DFT results

1. Ti3TaAl4 (C2): DFT-HSE06 (remark: doubtful: it includes the strain energy of another functional's geometry) formation energy -0.3 eV per atom
2. TeAsI (P3m1): PET-MAD-S 1.6+D3(BJ) (machine-learned potential) formation energy -0.3 eV per atom
3. Sr2Ni2Ru2Si3Ge (C2): DFT-r2SCAN density of states within about 0.4 eV of the Fermi level 0.388 states/eV per atom, highest zone-centre vibration of the computed cell 418.0 cm⁻¹, energy of mixing from SrNiRuGe2 and SrNiRuSi2 in the I-4m2 structure -2.311 meV/atom
4. Cs2NaInCl6 (Fm-3m): TM volume 29 Å³ per atom
5. Cs2Li4Br5Cl (I-42m), +3.6% shear strain between [100] and [001]: CAM-B3LYP computed band gap 8.8 eV
6. SrPtAl2Si (I4mm): rMS-RPBEl (remark: doubtful: it includes the strain energy of another functional's geometry) formation energy -0.7 eV per atom
7. CaZn2In (P4/mmm): DFT-PBEsol formation energy -0.2 eV per atom
8. Y4PdZn (P4/mmm): OFR2 volume 25 Å³ per atom
9. GeP (R3m): v2-sregTM density of states within about 0.2 eV of the Fermi level 0.022 states/eV per atom
10. Ti3Si (Cmcm): AM05 (remark: doubtful: it includes the strain energy of another functional's geometry) formation energy -0.5 eV per atom
11. zinc-blende ZnSe: RPA@r2SCAN formation energy -0.9 eV per atom; vs experiment: formation enthalpy -164.5 kJ/mol (α, 298.15 K, vapour pressure)
12. MgCN2 (R-3m), at 16 GPa: DFT (LDA) volume 9 Å³ per atom
13. Au3NbS3Te (R3m): MS1 volume 26 Å³ per atom
14. ordered LaRuGe0.5Si0.5 (P4mm), at 4 GPa: DFT-HSE06 volume 21 Å³ per atom
15. ordered NaBeAs0.75P0.25 (Imm2): DFT-PBEsol bulk modulus 48 GPa
16. Ti3Sn2S5Se5 (P3m1), at 8 GPa: r2SCAN+D3(BJ) lowest optical phonon at the zone centre (negative if imaginary) 26.99 cm⁻¹